First-principles data

[LDA] Zr2N2ClBr (space group R3m), two-dimensional (2D) nanosheet, 1-layer-thick film: energy of cleavage = 0.21 J/m²
[mBJ] AlN (space group F-43m): computed largest spacing between adjacent energy levels near the Fermi level = 4.823 eV, computed HOMO-LUMO energy gap ΔE_HL = 4.823 eV; vs expt.: band gap 5.34 eV (zinc blende, indirect)